DFT results

Q: What does PET-OMat corrected by r2SCAN+rVV10, by classical dynamics give for monoclinic Na3DyCl6 in P2_1/c, No. 14 (element: Na, temperature: 600, vacancies: 0) (remark: an upper limit)?
A: The log D_tr (or upper bound) for Na in the ideal lattice from DFT-corrected MLIP MD at T = 600 K is -8.52 cm²/s and the log σ_ion (or upper bound) for Na in the ideal lattice from DFT-corrected MLIP MD at T = 600 K is -3.97 S/cm.